First-principles data

[r2SCAN+rVV10 with HSE06 band edges] Sr3Sn2O7(100) [Cmcm] grown on AlGaAs2(001) [P-4m2] [zincblende (100)]: hole barrier from Sr3Sn2O7 into AlGaAs2 = -2.95 eV, electron barrier from AlGaAs2 into Sr3Sn2O7 = -0.571 eV
[r2SCAN+rVV10] film of sodium fluoride (100) [Fm-3m] on ScAl3C3(10-10) [P6_3/mmc]: work of separation (WoS) = 0.891 J m⁻², shortest interfacial contact distance = 1.81 angstrom, interface dipole potential = -1.54 eV
[r2SCAN+rVV10] niobium(110)/magnesium oxide (001): separation between the metal and substrate slabs = 2.58 angstrom
[r2SCAN+rVV10 with HSE06 band edges] vanadium dihydride (111) [Fm-3m]/germanium dioxide (10-11) [P3_121] interface (remark: this method failed a lab check: a barrier's change between two metals on one substrate): n-type SBH = 1.52 eV, p-type SBH = 3.91 eV
[r2SCAN+rVV10] Pm-3m CoAl(100) on Fm-3m LaP(100): shortest interfacial contact distance = 2.14 angstrom, interface dipole potential = 0.661 eV
[r²SCAN] AuSi on amorphous Al2O3 (remark: a learned potential made the glass): electrode work function (WF) after interface cleavage = 4.82 eV, W_sep (unrelaxed) = 1.36 J m⁻²
[r2SCAN+rVV10] film of platinum(100) [Fm-3m] on Zr3Ge(100) [P4_2/n]: work of separation (WoS) = 5.53 J m⁻², shortest interfacial contact distance = 2.49 angstrom, V_CPD = 2.27 eV
[r2SCAN+rVV10] film of BaNb4O6(001) [P4/mmm] on CuAl(001) [C2/m]: work of separation (WoS) = 1.50 J m⁻², shortest interfacial contact distance = 1.88 angstrom, V_CPD = -0.650 eV
[HSE06 + SOC] Al0.1875Ga0.8125As/In0.25Al0.75P on GaAs(001): electron barrier from Al0.1875Ga0.8125As into In0.25Al0.75P = -0.206 eV, hole barrier from Al0.1875Ga0.8125As into In0.25Al0.75P = 0.721 eV, theoretical energy gap of Al0.1875Ga0.8125As = 1.53 eV, theoretical energy gap of In0.25Al0.75P = 2.05 eV
[r2SCAN+rVV10] film of magnesium fluoride (100) [P4_2/mnm] on barium orthostannate (001) [I4/mmm]: work of separation (WoS) = 0.419 J m⁻², shortest interfacial contact distance = 2.02 angstrom, interface dipole potential = 2.27 eV
[r2SCAN+rVV10] film of platinum(110) [Fm-3m] on Gd2BiO2(101) [I4/mmm]: work of separation (WoS) = 2.61 J m⁻², shortest interfacial contact distance = 2.15 angstrom, V_CPD = 1.77 eV
[r2SCAN+rVV10 with HSE06 band edges] P-62m TaN(10-11) on Fm-3m HfO2(110) (remark: this method failed a lab check: a barrier's change between two metals on one substrate): n-type SBH = 1.55 eV, p-type SBH = 3.88 eV